{"compound": "Al₆AsSb₅", "space_group": "C2, No. 5", "method": "DFT-HSE06", "mean atomic volume [Å^3/atom]": 28}
{"compound": "MoYN₃(010)", "space_group": "P2₁/m, No. 11", "system": "film 5.4 angstroms in thickness", "method": "TASK", "CBM depth below vacuum [eV]": 2.2}
{"compound": "Hg₃Y(0001)", "space_group": "P6₃/mmc, No. 194", "system": "film 9.7 angstroms in thickness", "method": "DFT-r2SCAN", "work function Φ [eV]": 3.9}
{"compound": "Sn₄AgPd₂(10-11)", "space_group": "R-3m, No. 166", "system": "film 11.2 angstroms in thickness", "method": "DFT-HSE06", "N(E) within ~0.2 eV of E_F [states/eV per atom]": 0.276}
{"compound": "SnCs₂BrI₃(100)", "space_group": "Immm, No. 71", "system": "film 5.8 angstroms in thickness", "method": "DFT-r2SCAN", "CBM depth below vacuum [eV]": 2.8}
{"compound": "Cu₂Ni₂Ag", "space_group": "Fmm2, No. 42", "method": "DFT-PBEsol", "magnetic moment per atom [Bohr magnetons per atom]": 0.2}
{"compound": "Cd6STe5", "space_group": "C222", "system": "Sb substituting for Te (site 1 of 3), 1 in 20", "method": "B3LYP", "remark": "doubtful", "calculated largest gap near E_F [eV]": 0.846, "calculated occupied-unoccupied gap [eV]": 0.846}
{"compound": "RuY₆I₁₀", "space_group": "P-1, No. 2", "system": "neutral ruthenium antisite on the iodine site (site 2 of 5), calculated in a cell of 34 atoms", "method": "DFT-r2SCAN", "calculated largest gap near E_F [eV]": 0.232, "calculated occupied-unoccupied gap [eV]": 0.189}
{"compound": "Cu₃Ni₃Co₁₁Fe", "space_group": "P3, No. 143", "system": "distant pair", "method": "DFT-HSE06", "remark": "doubtful: the run may have ended in a false, metastable or unconverged electronic or spin state", "N(E) within ~0.4 eV of E_F [states/eV per atom]": 0.352, "spin polarization ratio near the Fermi energy [%]": -39.40, "total magnetization of the cell [μB]": 52.27, "maximum local spin moment [μB]": 3.284}
{"compound": "Ba₃Se₂Po", "space_group": "P-3m1, No. 164", "method": "DFT-r2SCAN", "calculated largest gap near E_F [eV]": 1.773, "calculated occupied-unoccupied gap [eV]": 1.773}
{"compound": "LaSc2Al3", "space_group": "P4/mmm", "system": "(110) surface, 4.9 Å film", "method": "DFT-HSE06", "remark": "doubtful: it includes the strain energy of another functional's geometry", "E_surf [J/m²]": 1.1}
{"compound": "Ag₃Au₁₃", "space_group": "Amm2, No. 38", "method": "MS0", "N(E) within ~0.4 eV of E_F [states/eV per atom]": 0.290}
{"compound": "InNiMg(010)", "space_group": "Pnma, No. 62", "system": "film 4.3 angstroms in thickness", "method": "DFT-r2SCAN", "calculated electronic band gap [eV]": 0.0}
{"compound": "Sr2GeO4", "space_group": "Fddd", "system": "(010) surface, 10.4 Å film", "method": "DFT-PBEsol", "VBM depth below vacuum [eV]": 5.2}
{"compound": "Si₂SO₃", "space_group": "C2, No. 5", "method": "DFT-PBEsol", "calculated electronic band gap [eV]": 4.6}
{"compound": "ReMoS₃Se", "space_group": "P2/m, No. 10", "system": "isolated sheet, 1 monolayer", "method": "rev-vdW-DF2", "remark": "doubtful", "work function Φ [eV]": 4.6}
{"compound": "Mg2NiAg", "space_group": "Fm-3m", "method": "EAM (force field)", "lowest q = 0 optical phonon frequency ν_opt (minus sign if imaginary) [1/cm]": 117.6}
{"compound": "TaHf₂Se₆", "system": "isolated sheet", "method": "vdW-DF-cx", "remark": "doubtful", "N(E) within ~0.4 eV of E_F [states/eV per atom]": 0.396}
{"compound": "Nb3Al5", "space_group": "P4/mmm", "system": "Pb substituting for Al (next to 6 Al and 6 Nb), 1 in 20", "method": "DFT-HSE06", "N(E) within ~0.4 eV of E_F [states/eV per atom]": 0.365}
{"compound": "SnAgAsTe₃", "space_group": "P2₁/m, No. 11", "method": "PET-OMAD-S (machine-learned potential)", "E_f [eV atom⁻¹]": -0.1}
{"compound": "SnYLa₂", "space_group": "P4/mmm, No. 123", "system": "neutral yttrium antisite on the tin site, 32-atom cell, chemical potentials of the pure elements", "method": "DFT-r2SCAN", "formation energy [eV]": 2.9}
{"compound": "AgPdPtB(11-20)", "space_group": "R3m, No. 160", "system": "film 6.1 angstroms in thickness", "method": "DFT-HSE06", "work function Φ [eV]": 4.8}
{"compound": "NiFeY₂Ge₄(010)", "space_group": "Amm2, No. 38", "system": "film 4.1 angstroms in thickness", "method": "DFT-PBEsol", "N(E) within ~0.2 eV of E_F [states/eV per atom]": 0.631}
{"compound": "ZnCdMg₂O₄(010)", "space_group": "Cm, No. 8", "system": "film 6.7 angstroms in thickness", "method": "DFT-HSE06", "VBM depth below vacuum [eV]": 6.6}